Calculated properties

We ran DFT (LDA) on MgSc3N (Pm-3m) and found that its mean atomic volume is 17 Å3/atom.
We ran PET-OMAD-S (machine-learned potential) on CaZn2GaAl (I-4m2) and found that its mean atomic volume is 18 Å3/atom.
When TiBiS2 (P-6m2) is calculated with r2SCAN-L, the mean atomic volume is 22 Å3/atom.
We ran SOGGA on ScHfAg4 (P4/mmm) and found that its mean atomic volume is 18 Å3/atom.
We ran DFT (LDA) on ReOs7 (P-6m2) and found that its mean atomic volume is 14 Å3/atom.
When CdSb2 (I4_122) (+1.5% biaxial strain in the (110) plane) is calculated with DFT (PBEsol), the mean atomic volume is 31 Å3/atom.
We ran DFT (r2SCAN) on CaPtZn2 (P4/mmm) and found that its mean atomic volume is 18 Å3/atom.
When Ca2Zn2SiGa (P-6m2) is calculated with SG4, the mean atomic volume is 20 Å3/atom.